Relaxed structures from a DFT study of the aqueous cleavage of the Ga-O bond of GaF2(H2O)-OGa(OH)2(H2O) (a cluster model of Ga2O3) by acid hydrolysis with H3O⁺; 3 further explicit waters, hydrolysis

They can include metastable forms and fragments. Learned potentials proposed many of the starting structures.

The products' complex (2 F, 2 Ga, 15 H and 9 O atoms, charge +1, singlet), relaxed in B3LYP-D4 in a continuum of water:
28
pbc="F F F"
O -2.065 0.924 4.098
Ga -1.053 0.412 2.67
O 0.378 1.443 2.12
O -2.178 0.486 1.055
O -0.537 -1.362 2.687
Ga 0.799 -0.964 -1.036
O 0.325 -2.778 -1.948
F 2.569 -1.34 -1.436
F -1.07 -0.802 -0.801
O 1.194 0.825 -0.247
O 0.55 -0.079 -2.882
O 0.972 -1.918 0.706
O 0.24 2.505 -2.198
H -2.154 1.888 4.149
H 1.083 1.512 2.782
H -2.428 1.375 0.75
H -1.756 0.002 0.271
H -0.484 -2.768 -2.486
H 1.029 -3.117 -2.526
H 1.877 -1.929 1.055
H 0.398 0.901 -2.82
H 0.884 1.573 -0.81
H 1.327 -0.199 -3.453
H 0.895 1.03 0.705
H -1.262 -1.987 2.839
H 0.343 -1.707 1.491
H 0.781 3.204 -2.599
H -0.657 2.872 -2.135

The reactants' complex (2 F, 2 Ga, 15 H and 9 O atoms, charge +1, singlet), relaxed in B3LYP-D4 in a continuum of water:
28
pbc="F F F"
O 0.048 0.945 -1.917
Ga -0.971 1.733 -0.591
O -1.189 3.528 -0.436
O -2.769 1.072 -0.84
O -0.271 0.839 0.908
Ga 0.563 -0.937 1.211
O 1.459 -2.811 1.401
F -1.072 -1.853 1.421
F 0.806 -0.568 3.016
O 0.521 -1.353 -0.781
O -3.101 -1.331 -0.143
O 2.675 1.21 -1.305
O 2.434 -0.257 0.836
H -0.285 1.062 -2.82
H -0.341 3.998 -0.414
H -3.479 1.611 -0.452
H -2.928 0.079 -0.563
H 1.122 -3.338 2.145
H 2.425 -2.781 1.511
H 1.741 1.221 -1.634
H -0.158 -2.013 -0.997
H 0.335 -0.55 -1.362
H -2.333 -1.569 0.441
H -3.055 -1.935 -0.901
H -0.412 1.295 1.753
H 2.892 2.135 -1.112
H 2.796 0.223 1.599
H 2.55 0.345 0.027
